Within ωB97X-D3(BJ), gaseous AuMe(PH3)⁺ (doublet, cation of: methyl(phosphine)gold) is found to have a Hirshfeld charge on the Au atom of 0.38 e, a Hirshfeld charge on the methyl ligand of 0.20 e, a Hirshfeld charge on the phosphine ligand of 0.42 e, a Hirshfeld spin population on the Au atom of 0.31, a Hirshfeld spin population on the methyl ligand of 0.65 and a Hirshfeld spin population on the phosphine ligand of 0.05.
Within ωB97X-D3(BJ), gaseous AuMe(N2)⁺ (doublet, cation of: (dinitrogen)(methyl)gold) is found to have a Hirshfeld charge on the Au atom of 0.65 e, a Hirshfeld charge on the methyl ligand of 0.16 e, a Hirshfeld charge on the dinitrogen ligand of 0.18 e, a Hirshfeld spin population on the Au atom of 0.60, a Hirshfeld spin population on the methyl ligand of 0.40 and a Hirshfeld spin population on the dinitrogen ligand of 0.00.
gaseous AuBr⁺ (doublet, cation of: gold monobromide) was studied in ωB97X-D3(BJ), where its Hirshfeld charge on the Au atom equals 0.64 e, its Hirshfeld charge on the Br atom equals 0.36 e, its Hirshfeld spin population on the Au atom equals 0.13 and its Hirshfeld spin population on the Br atom equals 0.87.